crystal & symmetry & theory & result \\
\hline
rhombohedral GaHf2C & R3m & r2SCAN & bulk modulus B_0 146 GPa \\
Sc6AuSb2 & P-62m & r2SCAN & elastic stiffness C11 140 GPa; elastic stiffness C12 52.8 GPa; elastic stiffness C13 56.5 GPa; elastic stiffness C33 103 GPa; elastic stiffness C44 49.5 GPa \\
tetragonal RhScLa & P4/nmm & r2SCAN & heat of formation -0.66 eV atom⁻¹ \\
cubic RuBiBa2O6 & Fm-3m & r2SCAN shifted to the HSE06 gap & absorption coefficient at 589 nm from direct transitions 2.5 per μm; maximum theoretical PV efficiency for a 0.5-micrometer-thick absorber (direct absorption only) 25.6 % \\